{"compound": "Si(001)-(2×1)-Cl surface", "system": "reaction H(g) + Cl* → HCl(g) (abstraction by a radical) at a surface Ge atom next to Si, slab model with a 2.36 nm² lateral cell", "method": "transition-state theory on RPBE//r²SCAN+rVV10", "remark": "r2SCAN+rVV10 missed its lab check on barriers", "log10 of the reaction rate per free site in s⁻¹ from the gas at 1 Torr and 400 °C": 5.0, "log10 of the reaction rate per free site in s⁻¹ from the gas at 1 Torr and 600 °C": 5.2, "log10 of the reaction rate per free site in s⁻¹ from the gas at 1 Torr and 800 °C": 5.4}